{"formula": "4H-SiC", "sg": "P63mc", "case": "N on C's site next to S on C's site, 4H polytype, charge 0, spin 1/2, on the hexagonal site of C and the quasi-cubic site of C, about Cs symmetry, nucleus: Si with 4 C at 1.88 to 1.90 Å, 2.75 Å from the atom with the most spin", "xc": "HSE06", "remark": "probably depends on the cell's size; rough, as it's sensitive to the k-mesh; the isotropic part lacks core polarization", "isotropic ²⁹Si hyperfine coupling a [MHz]": -25.8, "axial ²⁹Si hyperfine coupling b (A∥ = a + 2b) [MHz]": -1.83}